Computed values

## Ta5B6(010) on a NdHg(110) substrate
r2SCAN+rVV10 results
shortest interatomic distance across the interface: 2.44 Å

## sodium chloride (100) on a lithium iodide (100) substrate
r2SCAN+rVV10 results
ideal work of separation: 0.171 J m⁻²
shortest interatomic distance across the interface: 2.52 Å
interface dipole potential: -0.334 eV

## P4mm PbTiO3(100) on I4mm Pb2ZrTiO6(110) [perovskite (100)]
r2SCAN+rVV10 results
ideal work of separation: 2.43 J m⁻²
shortest interatomic distance across the interface: 2.00 Å
interface dipole potential: 0.297 eV

## CuBC4N4 [P-43m]
r2SCAN results
net magnetic moment μ: 0.00 μB per atom

## beryllium oxide (11-20)/cubic gallium nitride (100) heterojunction, coincidence cell 2
r2SCAN+rVV10 with HSE06 band edges results
barrier height for holes going from the film to the substrate: -1.80 eV
barrier height for electrons going from the substrate to the film: 4.79 eV

## Fm-3m BaF2(111) on Fm-3m CaF2(110), fit 2
r2SCAN+rVV10 with HSE06 band edges results
barrier height for holes going from the film to the substrate: 0.430 eV
barrier height for electrons going from the substrate to the film: -0.227 eV

## InAlAs2(110) covered by scandium
r2SCAN results
interfacial energy σ: -2.48 J m⁻²

## Fm-3m CdF2(111) on Fd-3m Si(111), fit 3
r2SCAN+rVV10 with HSE06 band edges results
barrier height for holes going from the film to the substrate: -4.25 eV
barrier height for electrons going from the substrate to the film: -0.136 eV
measured: the interface of Si with CdF2: conduction band offset 0.6 eV (Si's edge is the higher, film, across a thin CaF2 layer on Si(111), XPS)

## Pnma BaBr2(001) on Pmc21 ScAlN2(010) [wurtzite (10-10)], fit 2
r2SCAN+rVV10 results
ideal work of separation: 0.854 J m⁻²
shortest interatomic distance across the interface: 2.69 Å
interface dipole potential: -0.0488 eV

## iron trigallide (111) on a potassium sulfide (111) substrate
r2SCAN+rVV10 results
ideal work of separation: 0.664 J m⁻²
shortest interatomic distance across the interface: 2.27 Å
interface dipole potential: 2.31 eV

## a-ZrO2 with a hafnium overlayer
r2SCAN results
remark: a learned potential made the glass
separated-electrode WF: 3.54 eV
unrelaxed interfacial separation energy per unit area: 4.61 J m⁻²

## Cmcm InVO4(010) on P63/mmc MoS2(0001)
r2SCAN+rVV10 results
ideal work of separation: 0.264 J m⁻²
shortest interatomic distance across the interface: 3.01 Å
interface dipole potential: 0.305 eV

## Sc5Ti6B10C6 [P-3m1, trigonal]
r2SCAN+rVV10 results
net magnetic moment μ: 0.00 μB per atom

## rubidium fluoride (100) on an antimony selenide (100) substrate, coincidence cell 2
r2SCAN+rVV10 results
ideal work of separation: 0.159 J m⁻²
shortest interatomic distance across the interface: 3.10 Å
interface dipole potential: -0.283 eV

## CaSnF6(01-12)/aluminum arsenide (110) heterojunction
r2SCAN+rVV10 with HSE06 band edges results
barrier height for holes going from the film to the substrate: -6.45 eV
barrier height for electrons going from the substrate to the film: -0.464 eV

## zinc telluride/magnesium sulfide, pseudomorphic on MgS0.3125Se0.6875(110)
HSE06+SOC results
barrier height for electrons going from the first layer to the second layer: -0.320 eV
barrier height for holes going from the first layer to the second layer: 2.57 eV
theoretical Eg(first layer): 1.80 eV
theoretical Eg(second layer): 4.05 eV